Simulation summary

Compound & Space group & Theory & Result \\
\hline
Ba3Bi4 & Fdd2, orthorhombic & r2SCAN+rVV10 & calculated E_g^dir 0.44 eV; calculated band gap with SOC 0.00 eV \\
IrNd3O7 & P21/c, monoclinic & r2SCAN shifted to the HSE06 gap & n (E ∥ b, λ = 589 nm) 2.42; 589 nm refractive index for polarization 35° off the c-axis 2.52; 589 nm refractive index along an indicatrix axis inclined at 14° to a 2.57 \\